{"compound": "YAg2Si2", "space_group": "#139", "system": "neutral point defect Si_{i}, 25-atom host supercell", "method": "r2SCAN", "largest displacement of a host atom [Å]": 0.507}
{"compound": "YCoBN", "space_group": "#129", "system": "neutral point defect Y_{i}, 32-atom host supercell", "method": "r2SCAN", "largest displacement of a host atom [Å]": 0.443}
{"compound": "LaCrF6", "space_group": "#225", "system": "neutral point defect Cu_{i}, 32-atom host supercell", "method": "HSE06", "largest displacement of a host atom [Å]": 0.064}
{"compound": "Rb2SeCl6", "space_group": "#225", "system": "neutral point defect Rb_{i}, 36-atom host supercell", "method": "r2SCAN", "largest displacement of a host atom [Å]": 1.989}
{"compound": "Ge7Si7C2", "space_group": "Cm", "system": "neutral H interstitial, 32-atom cell", "method": "r2SCAN", "largest displacement of a host atom [Å]": 0.613}
{"compound": "MgLa14Bi", "space_group": "P4/mmm", "system": "neutral Mg-on-La antisite (site 5 of 5), 32-atom cell", "method": "r2SCAN", "remark": "doubtful: the cells may differ in a second way, such as a distortion that only some of them made, so their differences needn't come from the stated change", "largest displacement of a host atom [Å]": 0.408}
{"compound": "Ca2Ir4ZnP3", "space_group": "#115", "system": "neutral point defect Ca_{i}, 30-atom host supercell", "method": "r2SCAN", "largest displacement of a host atom [Å]": 1.569}
{"compound": "Rb2PdSSe", "space_group": "#36", "system": "neutral point defect H_{i}, 30-atom host supercell", "method": "r2SCAN", "largest displacement of a host atom [Å]": 0.192}